Computed values

## the reaction cyclo[CCHCHCHCHCH]* + O* → cyclo[CCCHCHCHCH]* + OH* on Rh(100)
rev-vdW-DF2 results
remark: not checked against measurements
reaction energy E_rxn, non-interacting separate adsorbates: -0.08 eV

## CHNH* → CNH* + H* step on the (101) face of Al/Cu-terminated θ-CuAl2
rev-vdW-DF2 results
remark: not checked against measurements
reaction energy E_rxn, non-interacting separate adsorbates: 0.50 eV

## *CH3CH(CH3)CH3 → *CH3CH(CH2)CH3 + *H on the Al/Ru-terminated RuAl(110) facet
rev-vdW-DF2 results
remark: not checked against measurements
reaction energy E_rxn, non-interacting separate adsorbates: -0.17 eV

## elementary step CH3N(CH3)CH2CH(O)N(CH3)CH3* + * → CH3N(CH3)CH(O)CHN(CH3)CH3* + H* on Co(0001)
rev-vdW-DF2 results
remark: not checked against measurements
reaction energy E_rxn, non-interacting separate adsorbates: 0.18 eV

## reaction Ir(hfac)(CO)2* + O* → Ir(CO)2* + CF3C(O)2CHC(CF3)O* on Ir(100), hfac: hexafluoroacetylacetonate
optB88-vdW//rev-vdW-DF2 results
remark: this method puts whole depositions too far uphill
reaction energy E_rxn, non-interacting separate adsorbates: -0.05 eV

## Al(N(CH3)2)2(EtCp)* → Al(N(CH3)2)2* + EtCp* on the Al-terminated (10-11) surface of Ni2Al3
optB88-vdW//rev-vdW-DF2 results
remark: this method puts whole depositions too far uphill; an adsorbate's ring lies on the surface, and has nearly left its metal
reaction energy E_rxn, non-interacting separate adsorbates: -0.38 eV

## amorphous MgSiO3, reaction Si-O + HCl → Si-Cl + H-O of one molecule with one Si-O bond, at one 1.62 Å bond picked as typical, with the attacked Si bonded to 4 O, and the leaving O to 1 Si and 2 Mg at angles of 97° and 129° to the bond
r2SCAN on r2SCAN+rVV10 geometries results
remark: the same calculation in r2SCAN+rVV10 missed its lab check on reaction energies; a learned potential made the glass; other bonds change too; the search is unsure in glasses with a metal; the molecule splits at another bond first
ΔE_rxn (vs. free molecule + empty glass, negative = favourable): 2.58 eV

## F-terminated wurtzite ZnO(10-10) with 11.9 F/nm², ligand transfer F* + SiF3Cl → Cl* + SiF4, which hands Cl to a top Zn atom (originally bonded to 4 F and 1 O), 1.34 nm² supercell
rev-vdW-DF2//r2SCAN+rVV10 results
remark: not checked against measurements; other bonds change too; the product has a lower form; the surface is metastable, as it has a lower form
energy of the separated products relative to the separated reactants: -0.24 eV
reaction energy of the product desorption step: 0.36 eV

## SiH2I2(a) → SiH2I(a) + I(a) on Si-terminated NiSi2(111) predosed to a coverage of 7.8 Cl atoms/nm², supercell area of 1.15 nm²
optB88-vdW//rev-vdW-DF2 results
remark: not checked against measurements; the surface itself rearranges; the layer rearranges into a higher form than its reference, and a lower one may exist
reaction energy E_rxn, non-interacting separate adsorbates: 1.85 eV

## amorphous phase of ZnSnO3, reaction Sn-O + H2O → Sn-OH + H-O of one molecule with one Sn-O bond, for one 2.03 Å bond chosen as representative, with 6 O around the Sn under attack and 1 Zn plus 2 Sn around the leaving O, at 106° and 128° to the bond
rev-vdW-DF2 on r2SCAN+rVV10 geometries results
remark: the same calculation in r2SCAN+rVV10 missed its lab check on reaction energies; a learned potential made the glass; other bonds change too; the search is unsure in glasses with a metal; the molecule falls apart with no barrier; the attacked bond doesn't fully break
ΔE_rxn (vs. free molecule + empty glass, negative = favourable): 0.68 eV

## a-SiO2 (4.1 OH/nm²), reaction O-H* + O-Al(acac)2* → (O)2Al(acac)* + Hacac (later ligand exchange; following O-H* + Al(acac)3 → O-Al(acac)2* + Hacac; the grafted Al is bonded to one O of the surface), cell area 1.45 nm²
r2SCAN+rVV10 results
remark: not checked against measurements; may be largely strain; one patch of a glass that a learned potential made
E(separated products) − E(initial state): 1.91 eV
reaction energy to the adsorbed products, before desorption: 1.08 eV
energy cost of releasing the product molecule from the surface into the gas phase: 0.83 eV

## the reaction SiH2F2* → SiH2F* + F* on Si-terminated ZrSi2(021) (axes c < a < b)
optB88-vdW//rev-vdW-DF2 results
remark: not checked against measurements
reaction energy E_rxn, non-interacting separate adsorbates: -0.80 eV